Computed values

SnPtSe₄ [Imma, #74] by r²SCAN => reciprocal of the direction-averaged inverse hole effective mass 0.543 m₀
Sb₂Sc₂Se₃STe₂ [Cm, #8] by rVV10 => reciprocal of the direction-averaged inverse hole effective mass 0.434 m₀, highest Gamma-point phonon wavenumber of the calculated cell 258.8 1/cm, formation energy referenced to the Cm phases of SbScSe₂Te and SbScS₂Te -11.65 meV/atom
Sr₆SeSTe₄ [C2/m, #12] by vdW-DF-cx => reciprocal of the direction-averaged inverse hole effective mass 0.383 m₀
Sr₂PdO₄ [Cmmm, #65] by SCAN+rVV10 (remark: doubtful) => reciprocal of the direction-averaged inverse hole effective mass 1.599 m₀
Cd₂HgZnS₄ [Pmm2, #25] by PBEsol+D3(BJ) (remark: doubtful) => reciprocal of the direction-averaged inverse hole effective mass 0.273 m₀
ordered Al₁.₅Ga₀.₅S₃ [P1, #1] by PBEsol => reciprocal of the direction-averaged inverse hole effective mass 1.387 m₀, arithmetic mean of the Voigt and Reuss shear moduli 24.07 GPa, Hill Young's modulus EH 58.29 GPa, highest Gamma-point phonon wavenumber of the calculated cell 493.7 1/cm, formation energy referenced to the Cc phases of Ga₂S₃ and Al₂S₃ 1.959 meV/atom, Voigt-Reuss-Hill Poisson ratio ν_VRH 0.211
RbZnAuS₂ [Cmme, #67] by vdW-DF-C09 (remark: doubtful) => reciprocal of the direction-averaged inverse hole effective mass 0.405 m₀
ordered BaSe₀.₈Te₀.₂ [Immm, #71] by rev-vdW-DF2 => reciprocal of the direction-averaged inverse hole effective mass 0.431 m₀
Ga₂AlSbAs₂ [Cm, #8] by PBEsol => reciprocal of the direction-averaged inverse hole effective mass 0.097 m₀, arithmetic mean of the Voigt and Reuss shear moduli 37.24 GPa, Hill Young's modulus EH 93.39 GPa, Voigt-Reuss-Hill Poisson ratio ν_VRH 0.254, hardness (Vickers, empirical estimate) 5.623 GPa
RbKTl₂BrCl₃ [Pm, #6] by PBEsol (remark: doubtful) => reciprocal of the direction-averaged inverse hole effective mass 1.629 m₀
SrMgC4 [Cmmm] by LDA => reciprocal of the direction-averaged inverse hole effective mass 1.316 m₀
InAlO3 [R3c] by PBEsol => reciprocal of the direction-averaged inverse hole effective mass 2.681 m₀, arithmetic mean of the Voigt and Reuss shear moduli 101.8 GPa, Hill Young's modulus EH 257.3 GPa, elastic stiffness c11 376.3 GPa, elastic stiffness c12 155.3 GPa
MgHgTeSe [Cm, #8] by r²SCAN (remark: doubtful) => reciprocal of the direction-averaged inverse hole effective mass 0.273 m₀
Si3Ge7 [R3m] by PBEsol (remark: doubtful: the gap is so narrow that the bands may be inverted) => reciprocal of the direction-averaged inverse hole effective mass 0.077 m₀
BGaAl₃As₅ [Imm2, #44] by r²SCAN+rVV10 => reciprocal of the direction-averaged inverse hole effective mass 0.236 m₀
Po3Se2S4 [P1] by r²SCAN+D3(BJ) => reciprocal of the direction-averaged inverse hole effective mass 0.277 m₀, highest Gamma-point phonon wavenumber of the calculated cell 435.4 1/cm, formation energy referenced to the C2/m phases of PoSe₂ and PoS₂ 6.804 meV/atom
BaMgTe2 [R-3m] by r²SCAN => reciprocal of the direction-averaged inverse hole effective mass 0.343 m₀
Rb₂AuCl [Fm3̄m, #225] by PBEsol => reciprocal of the direction-averaged inverse hole effective mass 1.142 m₀, arithmetic mean of the Voigt and Reuss shear moduli 9.08 GPa, Hill Young's modulus EH 23.12 GPa, elastic stiffness c11 34.60 GPa, elastic stiffness c12 8.08 GPa
In₂Ga₂AlN₅ [Imm2, #44] by r²SCAN => reciprocal of the direction-averaged inverse hole effective mass 0.898 m₀
magnesite (MgCO₃) [R3̄c, #167], biaxially strained by +1.5% in the (0001) plane by LDA => reciprocal of the direction-averaged inverse hole effective mass 2.944 m₀, strain energy 3.437 meV/atom, mean biaxial stress (tension positive) 4.358 GPa
Ca₃SrNb₂O₉ [P3̄m1, #164] by r²SCAN (remark: doubtful) => reciprocal of the direction-averaged inverse hole effective mass 1.897 m₀
Ga2AlBN4 [P3m1] by LDA => reciprocal of the direction-averaged inverse hole effective mass 0.643 m₀
Sr3PCl3 [Pm-3m] by GLLB-SC => reciprocal of the direction-averaged inverse hole effective mass 0.580 m₀
Sc2InF7 [Cmmm] by SG4 => reciprocal of the direction-averaged inverse hole effective mass 3.016 m₀